Computed values

Q: What does DFT (LDA) give for TaW2Mo2 in C2/m?
A: The electronic density of states near the Fermi level (within about 0.2 eV) is 0.447 states/eV per atom.